Simulation summary

- regular Si-O bond near the interface of HfO2/nitrided SiO2 on Si(001), 1.4 Å into the amorphous SiO2 from interface 2, the first interface of SiO2 with HfO2, total charge 0, reaction: Si-O + H2 → Si-H + H-O: RPBE (remark: one path at one site in one model; an end point may not be fully relaxed; the path dips below its start; the reactants have a lower arrangement; not checked against measurements) initial-state energy relative to the isolated neutral site and gas-phase H<sub>2</sub> 0.44 eV
- CH<sub>3</sub>OH* → CH<sub>3</sub>O* + H* on Rh(100): optB88-vdW//rev-vdW-DF2 (remark: the same calculation in rev-vdW-DF2 missed its lab check) energy barrier for the surface reaction from the adsorbed initial state 0.52 eV, saddle-point energy with respect to the gaseous reactant -0.19 eV
- hydroxylated bixbyite In<sub>2</sub>O<sub>3</sub>(111) with 3.4×10¹⁴ cm⁻² bridging OH groups, reaction O-H* + SiH3(NiPr2) → O-SiH3* + HNiPr2 (first ligand exchange), surface supercell of 1.78 nm²: r²SCAN+rVV10 (remark: the saddle may be that of another motion) ZPE(TS) − ZPE(adsorbed state) 0.03 eV, zero-point energy correction to the transition-state energy relative to the separated reactants 0.04 eV
- monoclinic (P21/c) Hf0.5Zr0.5O2 with Sc on 6.25% of the cation sites and P on 6.25% of the cation sites, stress-free, one quasi-random Hf14Zr14Sc2P2O64 cell: PBEsol average clamped static dielectric constant 19.4, smallest principal component of the clamped static dielectric tensor 16.7, median principal value of the static relative permittivity tensor, constant strain 19.3, greatest principal value of the static relative permittivity tensor at zero strain change 22.2
- α-PdCl<sub>2</sub>(110), reaction Pd(NMe3)* + 2 Cl* → Pd vacancy + PdCl2(NMe3)(g) at a top Pd atom (originally bonded to 4 Cl), cell area 1.55 nm²: r²SCAN+rVV10 (remark: not checked against measurements; a state may be metastable) energy change on desorption of the etch product 3.88 eV
- InAl3P4 [P-43m], Ag on In's site, an ordered alloy, in the growth that favours it most, with chemical potentials relative to the elements of 0 eV for Ag and -0.68 eV for In: r²SCAN with HSE06 band edges (remark: the defect may not keep this charge in a larger cell; not checked against measurements) defect formation energy at the valence band maximum (q = +2) 2.52 eV
- Mo [Im-3m], cleavage through a sheet of Ru on Mo sites in the (100) plane, 2.52 Ru per nm² or 1 per 4 primitive cells of the plane, neutral cell, cut between atomic planes 1.58 Å apart: r2SCAN (remark: r2SCAN probably overstates the clean faces' magnetism) energy per unit area to pull the two half-crystals rigidly apart by 0.25 Å 0.376 J m⁻², energy per unit area to pull the two half-crystals rigidly apart by 0.45 Å 1.044 J m⁻², energy per unit area to pull the two half-crystals rigidly apart by 0.65 Å 1.829 J m⁻², energy per unit area to pull the two half-crystals rigidly apart by 0.9 Å 2.822 J m⁻², energy per unit area to pull the two half-crystals rigidly apart by 1.4 Å 4.478 J m⁻², energy per unit area to pull the two half-crystals rigidly apart by 2.2 Å 5.995 J m⁻²
- a-In–Ga–Zn–O with cation ratio In:Ga:Zn = 1:3:2, O atom (neighbours Ga at 1.80 Å (which has 4 O), Ga at 1.86 Å (4 O), Zn at 2.05 Å (5 O); 3.01 Å from the defect) at an O vacancy (charge 0; the missing O was bonded to 1 In and 2 Ga; nearest metals Ga at 1.8 Å, In at 1.8 Å, Ga at 2.8 Å, Ga at 3.3 Å and Zn at 3.3 Å): HSE06 ΔSCF on r²SCAN geometries (remark: not checked against measurements; a learned potential made the glass) XPS chemical shift ΔE<sub>b</sub> of the O 1s level relative to its mean in the defect-free film -0.86 eV
- 4H-silicon carbide, defect pair of a substitutional boron impurity at the silicon site and a substitutional sulfur impurity at the carbon site, 4H host, defect with charge +1 and Cs point-group symmetry: PBEsol at r²SCAN's lattice average B–C bond length over 3 bonds to the defect B 1.681 Å
- zirconium silicate [I4<sub>1</sub>/amd], defect pair of a substitutional lanthanum impurity at the zirconium site and an oxygen monovacancy, charge -2, spin 1/2, about Cs symmetry, nucleus: La with 7 O at 2.33 to 2.60 Å, part of the defect, 3.49 Å from the atom with the most spin: HSE06 (remark: hardly checked against measurements for such a metal; the isotropic part lacks core polarization) smallest-magnitude principal value of the HFC tensor A(¹³⁹La) -23.2 MHz, intermediate-magnitude principal value of the ¹³⁹La hyperfine tensor -29.8 MHz, principal ¹³⁹La hyperfine coupling of largest magnitude -42.9 MHz
- ruthenium monosilicide [Pm-3m], (110)[001] shear loading, all other σ<sub>ij</sub> = 0: r2SCAN (remark: not checked against measurements; approximate; only a few wavevectors were tested) true stress at the onset of the first instability (soft phonon mode) 10.9 GPa, engineering shear strain at which the crystal first becomes unstable 11.8 %
- layered hexagonal (held flat) ZnO with Cd on 8.33% of the cation sites, clamped to the wurtzite phase's (0001) plane at +1% biaxial strain, one quasi-random Zn44Cd4O48 cell: HSE06 on r²SCAN+rVV10 geometries (remark: not checked against measurements) film energy relative to the wurtzite-type film 229.9 meV per formula unit
- α-quartz silica [P3<sub>2</sub>21], defect pair of a substitutional phosphorus impurity at the silicon site and a substitutional phosphorus impurity at the silicon site, net spin moment: 1 μB for charge -1, 0 μB for charge -2, metastable defect configuration for charge -1: HISS (remark: one charge is never the lowest (negative U); such values missed their lab check) relaxation energy in charge state -1, from the equilibrium geometry of charge state -2 1.88 eV, relaxation energy in charge state -2, from the equilibrium geometry of charge state -1 2.01 eV
- cobalt [P6<sub>3</sub>/mmc], decohesion at a (0001) layer of tantalum atoms substituting for cobalt, Γ_Ta = 4.78 nm⁻² (1 per 4 primitive 2D cells), cell charge q = 0, cleaved between atomic planes spaced by 1.98 Å: PBEsol largest local moment μ<sub>max</sub> for a cleavage gap opened by 2.2 Å without relaxation 1.80 μ_B, max. atomic magnetic moment (rigid cleavage, fully separated) 1.79 μ_B
- gas-phase ligand exchange Co(Me-amd)2 + Al(CH3)3 → Co(Me-amd)(CH3) + Al(Me-amd)(CH3)2, Me-amd: N,N'-dimethylacetamidinate: PBE0-D3(BJ)//ωB97X-D3(BJ) (remark: not checked against measurements) reaction enthalpy ΔH<sub>r</sub> (298 K) -35.2 kJ mol⁻¹
- hydroxylated monoclinic HfO2(001), with 7.6 bridging OH per nm², O atom (bonded to O and Hf of the surface; accepting an H bond from O) of adsorbed atomic O, coverage 0.95 per nm²: r²SCAN+rVV10 oxygen–oxygen bond length to the surface 1.49 Å, interatomic distance of the O-Hf bond (adsorbate to substrate) 2.07 Å, H-bond distance as acceptor, measured to the H on the donor O 1.78 Å, height above the topmost non-hydrogen atom of the adsorbate-free surface 0.6 Å
- amorphous In-Ga-Zn oxide (In:Ga:Zn = 5:1:3), In atom (with a share of the trapped electrons; neighbours O at 2.20, 2.22, 2.23 and 2.25 Å; nearest metal In at 2.91 Å; 1.82 Å from the defect) at an O vacancy with one H 2.5 Å away (charge -1; as H on metal; the missing O was bonded to 2 In, 1 Ga and 1 Zn; the metals nearest to the vacant site are In at 1.8 Å, In at 1.9 Å, In at 2.7 Å, In at 3.3 Å and Ga at 3.6 Å): r2SCAN (remark: such values missed their lab check, which had only other elements; a learned potential made the glass; it may ionize in a larger cell; metals trap two of the electrons, and in HSE06 such forms are almost never as stable as charge +1) nuclear quadrupole interaction constant C_Q(¹¹⁵In) 237 MHz, EFG asymmetry parameter η 0.65
- regular silicon-oxygen bond near the interface of amorphous La<sub>2</sub>O<sub>3</sub> on amorphous SiO<sub>2</sub>, 2.7 Å into the amorphous SiO2 from interface 1, total charge 0, reaction: Si-O + HCl → Si-Cl + H-O: HISS + transition-state theory with a kT/h prefactor (remark: one path at one site in one model; may include a change elsewhere in the stack; not checked against measurements) log10(k<sub>f</sub>/s⁻¹) with zero-point energy correction at 125 °C -26.4, log10(k<sub>f</sub>/s⁻¹) with zero-point energy correction at 400 °C -10.1, log10 k_−1 (k_−1 in s⁻¹, reverse step, ZPE-corrected) at 125 °C -33.3, log10 k_−1 (k_−1 in s⁻¹, reverse step, ZPE-corrected) at 400 °C -14.2
- amorphous-phase Ga<sub>2</sub>O<sub>3</sub>, Ga atom (neighbours O at 1.80, 1.82, 1.82 and 1.88 Å; nearest metal Ga at 2.89 Å; 2.51 Å from the defect) at interstitial H (charge +1; as a hydroxyl; nearest metals Ga at 2.5 Å, Ga at 2.5 Å, Ga at 2.8 Å, Ga at 2.9 Å and Ga at 3.2 Å): HSE06 on r²SCAN geometries (remark: such values missed their lab check; a learned potential made the glass; includes a lasting rearrangement of the glass) C_Q(⁷¹Ga) 21.3 MHz, EFG asymmetry parameter η 0.59
- cluster of 2 Bi atoms on the bare NiAl(110) surface, lowest-energy structure found, unreacted with the surface: RPBE (remark: the same calculation in r2SCAN+rVV10 missed its lab check) E<sub>b</sub>/n relative to isolated adatoms (positive = attractive) 0.10 eV, detachment energy of one atom to an isolated adatom 0.20 eV, binding energy per atom relative to free atoms (positive = bound) 2.81 eV
- reaction Ir(acac)(CO)2* + O* → Ir(acac)(CO)* + CO2* on Ir(100), acac: acetylacetonate: r²SCAN+rVV10//rev-vdW-DF2 (remark: the same calculation in rev-vdW-DF2 missed its lab check; only an estimate, as no saddle converged) E<sub>TS</sub> − E<sub>IS</sub>, with the reactants adsorbed separately as the initial state 1.15 eV
- CH<sub>2</sub>CHCH<sub>2</sub>* → CH<sub>2</sub>CHCH* + H*, Al/Cu-terminated θ-CuAl<sub>2</sub>(101): harmonic transition-state theory on rev-vdW-DF2 (remark: this method missed its lab check on barriers) 300 °C reverse rate constant per site at unit coverages, log10(k/s⁻¹) 4.6
- perovskite SrZrO<sub>3</sub> supercell of 8 formula units with 2 Zr replaced by In and 1 O removed, Pm-symmetry configuration, lowest in energy of those found, stress σ = 0: PBEsol (remark: not checked against measurements) calculated bandgap 2.44 eV
- c-silicon, defect pair of a substitutional zinc dopant and interstitial chromium, charge -1, spin 5/2, about C3v symmetry, nucleus: Zn with 4 Si at 2.28 to 2.45 Å and 1 Cr at 2.48 Å, part of the defect, 2.48 Å from the atom with the most spin: r²SCAN on HSE06 geometries (remark: the isotropic part lacks core polarization) isotropic hyperfine coupling constant of ⁶⁷Zn -1.25 MHz, Zn-67 anisotropic HFCC A<sub>dip</sub> (A∥ = A<sub>iso</sub> + 2A_dip) -0.11 MHz
- zinc-blende gallium arsenide, defect pair of a gallium-on-arsenic antisite and a substitutional nitrogen impurity at the arsenic site, charge 0, spin 1, about Cs symmetry, nucleus: Ga with 4 Ga at 2.44 to 2.59 Å, part of the defect and with the most spin: r²SCAN on HSE06 geometries (remark: the ground state is unsure; the isotropic part lacks core polarization; in a test radical the isotropic part was over 25% off the all-electron value) isotropic hf interaction constant a of ⁶⁹Ga -118 MHz, b(⁶⁹Ga) (axial hf term, A∥ = a + 2b) -41.0 MHz
- calcium fluoride [Fm-3m], substitutional bismuth impurity at the calcium site, dopant-favourable growth limit, (Δμ_Bi, Δμ_Ca) = (0, -5.75) eV with respect to the elements: r²SCAN with HSE06 band edges (remark: an unsure finite-size correction; not checked against measurements) defect formation energy at the valence band maximum (q = +3) -6.48 eV, defect formation energy at the valence band maximum (q = +2) -5.92 eV, defect formation energy at the valence band maximum (q = -3) 25.05 eV
- metathesis reaction IrCl₃ + SiH(CH₃)₃ → IrHCl₂ + SiCl(CH₃)₃ in the gas phase: ωB97X-D3(BJ) reaction entropy ΔS<sub>r</sub> (298 K, 1 bar) -2.0 J/(mol K), zero-point energy correction to the reaction enthalpy -2.0 kJ mol⁻¹
- a-GaZnO (Ga:Zn = 1:5), Zn atom (bonded to 4 O; 3.79 Å from the defect) at interstitial H (charge -1; as H on metal; nearest metals Zn at 1.6 Å, Ga at 2.6 Å, Zn at 2.7 Å, Zn at 3.0 Å and Ga at 3.0 Å): LAK on r²SCAN geometries (remark: such values missed their lab check; a learned potential made the glass; usually not the lowest form at this charge; includes a lasting rearrangement of the glass) QCC C_Q for Zn-67 11.0 MHz
- gas-phase reaction of Rh(CH<sub>2</sub>CHCH<sub>2</sub>)(CO)<sub>2</sub> with SiH<sub>4</sub> giving the oxidative-addition product RhH(CH<sub>2</sub>CHCH<sub>2</sub>)(SiH<sub>3</sub>)(CO)<sub>2</sub>: ωB97M-V//ωB97X-D3(BJ) (remark: this method missed its lab check on activation energies; a lower saddle may exist; part of the path wasn't followed, so the barrier may be higher) enthalpy change from the separated reactants to the singlet activated complex at 298 K 7.2 kJ mol⁻¹
- cluster of 4 Nb atoms on the bare AlN(10-10) surface, non-reacted adsorption configuration: r²SCAN+rVV10 (remark: this method missed its lab check; the flat form isn't level) energy of the heaped or upright form relative to the flat-lying form 1.16 eV
- Si<sub>3</sub>N<sub>4</sub>(0001) (β phase) covered by NH<sub>2</sub> at 6.0 per nm² and NH at 6.0 per nm², etch step (*N)2(*NH)Si(NH2) + HF(g) → (*N)(*NH)SiF(NH2) + *NH (HF breaking the Si-N back bond (to *N), with a neighbouring group of the surface as the proton's relay), cell area 1.50 nm²: r²SCAN+rVV10 length of the newly formed Si-F bond in the product 1.62 Å, length of the new N-H bond in the product (shorter of two) 1.01 Å, length of the new N-H bond in the product (longer of two) 1.01 Å
- thermal ALD of Ti5Si3 on Si/Ti-terminated Ti5Si3(0001) from Ti(N(CH3)2)2Cl2, then Si3H8, doses: 10 Pa for 2 s then 100 Pa for 10 s, with 5 s purges: a mean-field microkinetic model on rev-vdW-DF2 (worse than guessing on published processes) (remark: this model missed its lab check; growth from the precursor alone may be false; the model has no sink for the precursor's carbon, so any that stays limits growth; no growth of Ti5Si3, with solid SiC favoured; that may be false, as this functional puts deposition too far uphill; not yet steady) net Si deposition per ALD cycle at 300 °C 0.078 atoms/nm², net Ti deposition per ALD cycle at 300 °C 0.039 atoms/nm²